{"compound": "Cu contact to ZnO(10-10)", "method": "r²SCAN with HSE06 band edges", "remark": "this method failed its lab check", "ΦBn [eV]": 0.34, "ΦBp [eV]": 2.16, "measured": "Cu on ZnO: Schottky barrier for electrons = 0.45 eV (298 K, vacuum-cleaved surface, I-V)"}
{"compound": "NiAs contact to InGaP2(001)", "method": "r²SCAN with HSE06 band edges", "remark": "this method failed a lab check: a barrier's change between two contacts on one III–V crystal; this method failed a lab check: a barrier's change between two nitrides or other such compounds on Si or Ge", "ΦBn [eV]": 0.85, "ΦBp [eV]": 0.88}
{"compound": "Co(0001)/PdSi(011) (MnP type)", "method": "r²SCAN+rVV10", "remark": "this method failed its lab check", "ideal work of separation (W_sep) [J m⁻²]": 3.31, "W_adh (upper limit 2 × metal surface energy) [J m⁻²]": 3.31, "Young–Dupré contact angle [°]": 72}
{"compound": "In(101) on Ta2O5(110) (B-type pentoxide structure)", "method": "r²SCAN+rVV10", "interface distance d_int [Å]": 2.25}
{"compound": "hexagonal CdSe(11-20) on a polar orthorhombic ZrO2(100) substrate", "method": "r²SCAN+rVV10", "separation work [J m⁻²]": 0.59, "closest atomic contact across the interface [Å]": 2.29, "interface dipole potential [eV]": -0.23}
{"compound": "ZnAs2(100) covered by Rh(110)", "method": "r²SCAN+rVV10 with HSE06 band edges", "remark": "this method failed a lab check: a barrier's change between two metals on one substrate", "ΦBn [eV]": 0.46, "ΦBp [eV]": 0.42}
{"compound": "a-GeZnO3/4H-SiC insulator-semiconductor interface", "method": "dielectric-dependent PBE0", "remark": "a learned potential made the glass", "calculated insulator bandgap Eg [eV]": 4.816}
{"compound": "single-layer BiOBr supported on HfSiS", "method": "r²SCAN+rVV10 with HSE06 band edges", "remark": "this method failed a lab check: a barrier's change between two contacts, against spectra", "ΦBp [eV]": 3.151}
{"compound": "ZrSeS on HfS2", "method": "r²SCAN+rVV10 with HSE06 band edges", "remark": "this method failed a lab check: barrier for holes", "valence-band offset (HfS2 minus ZrSeS) [eV]": -0.626}
{"compound": "Ir contact to GaAs(110)", "method": "r²SCAN", "interface energy per unit area [J m⁻²]": 1.02}
{"compound": "TiO2(101) (I41/amd) on a CaNb2O6(100) substrate", "method": "r²SCAN+rVV10", "separation work [J m⁻²]": 0.56, "closest atomic contact across the interface [Å]": 2.25, "interface dipole potential [eV]": 1.37}
{"compound": "ZnSe(110) covered by AlP(110)", "method": "r²SCAN+rVV10", "valence-band offset (AlP minus ZnSe) [eV]": -0.22}
{"compound": "NiSi2 on GaP(110)", "method": "r²SCAN with HSE06 band edges", "remark": "this method failed a lab check: a barrier's change between two contacts on one III–V crystal; this method failed a lab check: a barrier's change between two nitrides or other such compounds on Si or Ge", "ΦBn [eV]": 1.23, "ΦBp [eV]": 1.00}
{"compound": "Mo(Re) alloy at 600 K", "method": "r²SCAN", "grain boundary segregation free energy [eV]": -0.340, "segregation energy at the most favorable site [eV]": -0.517, "excess volume per solute atom [Å^3]": -0.929}
{"compound": "Ir2Si contact to AlN(10-10)", "method": "r²SCAN with HSE06 band edges", "remark": "this method failed its lab check", "ΦBn [eV]": 2.86, "ΦBp [eV]": 2.74}
{"compound": "Er3Si5 on Si(001), with segregated Se", "method": "r²SCAN", "interface energy per unit area [J m⁻²]": 0.66}